compound & space group & method & formation energy per atom [eV/atom] \\
\hline
PtTe$_{8}$ & R$\bar{3}$ & r2SCAN+rVV10 & -0.06 \\
RbGaGe$_{4}$Se$_{10}$ & Pc & r2SCAN+rVV10 & -0.49 \\